DFT results

At the PBEsol (partly with r2SCAN force constants) + T-matrix and Boltzmann transport level, interstitial P in MgO [Fm-3m] (charge +3, no free-carrier scattering) (remark: the same calculation in r2SCAN missed its lab check on dopants that give free carriers; the defect's scattering is probably a little low) shows a 300 K lattice thermal conductivity at a defect density of 1E17 cm-3 of 54.2 W/mK, a lattice thermal conductivity at 300 K for a defect concentration of 1 × 10¹⁸ cm⁻³ of 53.6 W/mK, a lattice thermal conductivity at 300 K for a defect concentration of 1 × 10¹⁹ cm⁻³ of 49.0 W/mK, a κ<sub>latt</sub>(300 K) at a defect concentration of 1×10²⁰ cm⁻³ of 30.0 W/mK and a κ<sub>L</sub> at 300 K with 1 × 10²¹ defects/cm³ of 11.5 W/mK.

At the ωB97M-V/SMD//B3LYP-D4 with 12 explicit outer waters level, the formation of [MoO<sub>3</sub>(C<sub>2</sub>H<sub>4</sub>NO<sub>2</sub>)<sub>2</sub>]²⁻ from [MoO<sub>3</sub>(C<sub>2</sub>H<sub>4</sub>NO<sub>2</sub>)(OH)]²⁻ and C<sub>2</sub>H<sub>5</sub>NO<sub>2</sub> in aqueous solution with release of H<sub>2</sub>O (ligand, in any protonation state: glycinate) (remark: not checked against measurements, and ωB97M-V/SMD's mean absolute error on binding constants is 1.8 log units) shows a log_10 K (25 °C) of 6.2 and a standard molar Gibbs energy of reaction at 25 °C of -35.6 kJ/mol.